First-principles data

compound & case & functional & remark & result \\
\hline
amorphous In-Ga-Zn oxide (In:Ga:Zn = 1:4:1) & O atom (neighbours Ga at 1.88 Å (which has 4 O), Zn at 2.03 Å (4 O), Zn at 2.03 Å (4 O), In at 2.14 Å (6 O)), defect-free, quenched sample 1, 1 eV broadening, energy scale calibrated to ZnO's measured peak & r²SCAN with half a core hole & such values missed their lab check; a learned potential made the glass & onset of the O K-edge absorption (where the cross-section reaches 0.25 Mb) 532.46 eV; centroid of the O K-edge absorption (over 528 to 548 eV) 539.19 eV; peak energy of the O K-edge absorption (1st of 3 peaks) 534.3 eV; peak energy of the O K-edge absorption (2nd of 3 peaks) 537.7 eV; peak energy of the O K-edge absorption (3rd of 3 peaks) 543.9 eV \\
amorphous In-Ga-Zn-O (In:Ga:Zn = 2:1:3) & O atom (neighbours Zn at 1.95 Å (which has 4 O), Zn at 2.02 Å (5 O), Zn at 2.11 Å (5 O), In at 2.19 Å (5 O)), quenched sample no. 2, free of defects, convolved with a 1 eV broadening function, energies calibrated on the observed peak of ZnO & r²SCAN with a full core hole & such values missed their lab check; a learned potential made the glass & onset of the O K-edge absorption (where the cross-section reaches 0.25 Mb) 531.94 eV; centroid of the O K-edge absorption (over 528 to 548 eV) 538.58 eV; peak energy of the O K-edge absorption (1st of 2 peaks) 534.7 eV; peak energy of the O K-edge absorption (2nd of 2 peaks) 546.8 eV \\